| formula | space group | functional | energy of mixing from Ga4AlAs2Sb3 and In4AlAs2Sb3 in the Cm structure [meV/atom] |
|---|---|---|---|
| In2Ga2AlAs2Sb3 | Cm | LDA | 3.570 |